| formula | symmetry | method | result |
|---|---|---|---|
| La3IrGa3Sn2 | P-62m | r2SCAN | imaginary part of the dielectric constant due to interband transitions at 0.5 eV 10; imaginary part of the dielectric constant due to interband transitions at 0.75 eV 17; imaginary part of the dielectric constant due to interband transitions at 1 eV 24; imaginary part of the dielectric constant due to interband transitions at 1.25 eV 28; imaginary part of the dielectric constant due to interband transitions at 1.5 eV 31; imaginary part of the dielectric constant due to interband transitions at 2 eV 22 |
| CaZnGe | Pnma | r2SCAN | worst-axis ρ0λ 110 ×10⁻¹⁶ Ω m² |
| YCoSn3 | Cmmm | r2SCAN | worst-axis ρ0λ 39.5 ×10⁻¹⁶ Ω m² |
| rubidium hexabromoantimonate(IV) (Rb2SbBr6) | Fm-3m | r²SCAN+rVV10 | imaginary part of the dielectric constant due to interband transitions at 0.5 eV 0.00; imaginary part of the dielectric constant due to interband transitions at 0.75 eV 0.00; imaginary part of the dielectric constant due to interband transitions at 1 eV 0.00; imaginary part of the dielectric constant due to interband transitions at 1.25 eV 0.00; imaginary part of the dielectric constant due to interband transitions at 1.5 eV 0.12; imaginary part of the dielectric constant due to interband transitions at 2 eV 0.96 |
| scheelite-type YAsO4 | I41/a | HSE06 | theoretical direct band gap 6.14 eV; theoretical Eg (with SOC) 6.14 eV |
| La3Ni3Al2 | Pnma | r2SCAN | ⟨q_Bader⟩(La) 1.20 e; ⟨q_Bader⟩(Ni) -1.87 e; ⟨q_Bader⟩(Al) 1.01 e |
| Ba2Zn2O2TeSe | P3m1 | r2SCAN | K0 51 GPa |
| La3Fe2In3 | C2/m | r2SCAN | volume dependence of the magnetic moment, ∂ln m/∂ln V 0.99; bulk modulus B 50.3 GPa |